Simulation summary

| Compound | Symmetry | System | Method | Result |
|---|---|---|---|---|
| BiSb3Se6 | - | atomically thin sheet | r²SCAN | unit-cell parameter a 4.054 angstrom; lattice constant b 7.100 angstrom; vertical distance between the top and bottom atoms 6.970 angstrom |
| Pt2GeSi | P21/m | - | PBE | unit-cell parameter a 5.743 angstrom; lattice constant b 3.669 angstrom; c 6.139 angstrom; density ρ 12.60 g cm⁻³; average nearest-neighbor distance 2.464 angstrom; conventional-cell β 90.28 ° |
| rhombohedral LiSbSn2O6 | R3 | - | PBE | formation enthalpy -1.5 eV/atom |
| ZnCdSiGeO6 | R3 | - | MACE-MPA-0 (machine-learned potential) | G_H 100.4 GPa; E_VRH 255.4 GPa; C11 389.4 GPa; C12 156.8 GPa; C13 85.26 GPa; C33 286.8 GPa |
| rhombohedral AlLuO3 | R3c | (11-20) surface plane, thickness t = 7.9 Å | PBE | ionization potential (IP) 6.2 eV |
| B1 HfC | - | tungsten replacing hafnium, W doping level: 25% | PBEsol | N(E) within ~0.4 eV of E_F 0.286 states/eV per atom |
| orthorhombic ordered Zr0.5Ti0.5Si2 | F222 | (110) surface plane, thickness t = 8.5 Å | PBEsol | workfunction 4.1 eV |
| orthorhombic GaLiNa2As2 | Cmce | - | PET-OMat-S (machine-learned potential) | formation enthalpy -0.6 eV/atom |